{"compound": "substitutional C on an O site with added H near the amorphous Al2O3/amorphous InGaZnO4 interface", "system": "a-InGaZnO4 side of interface 1, d = 1.2 Å", "method": "r2SCAN", "remark": "one site in one model; one charge is only metastable; the passivant doesn't stay bonded at the defect; includes a wider rearrangement of the stack; its depth differs with its charge; the same calculation in HSE06 missed its lab check", "thermodynamic transition level ε(+5/+4) relative to the valence band maximum of amorphous InGaZnO4 [eV]": 3.68, "thermodynamic transition level ε(+1/0) relative to the valence band maximum of amorphous InGaZnO4 [eV]": 2.87}
{"compound": "N on O's site near the interface of amorphous SiO2 on amorphous InGaZnO4 (model 2)", "system": "1.5 Å into the amorphous InGaZnO4 from interface 1", "method": "r2SCAN", "remark": "one site in one model; one charge is only metastable; the glass itself may hold the carrier; the defect moves or rebonds away from this site; an unsure charge correction; the same calculation in HSE06 missed its lab check", "thermodynamic transition level ε(+4/+3) relative to the valence band maximum of amorphous InGaZnO4 [eV]": 1.58}